Calculated properties

m-HfO2, niobium atom occupying a hafnium lattice site, charge 0, spin 1/2, about C1 symmetry, nucleus: Nb with 7 O at 2.00 to 2.26 Å, part of the defect and with the most spin by DD-PBE0 on HSE06 geometries (remark: transition-metal guests' couplings missed their lab check; much of the isotropic part may be the PAW potential's error; the PAW potential put a test molecule's isotropic part far off; the orbital term is left out, and may be large) -> A_iso(⁹³Nb) -241 MHz